Compound; Symmetry; Functional; Remark; ΔHf [eV atom⁻¹]
NaVF3; Imma; N12; -; -2.61
ZrMoS2Te2; P-6m2; SOGGA; doubtful: it includes the strain energy of another functional's geometry; -0.83
BaAuLiGe2; I-4m2; SevenNet-0 (machine-learned potential); -; -0.57
Heusler FeCo2In; Fm-3m; r²SCAN; -; 0.02
MgScInSiO6; R3; HSE06; -; -2.73
GaAlP2; P63mc; rev-vdW-DF2; -; -0.28
Nb2FeIr3; Cmmm; AM05; doubtful: it includes the strain energy of another functional's geometry; -0.43
Zn4Pb3SiAs8; C2; PET-OMAD-S (machine-learned potential); -; 0.00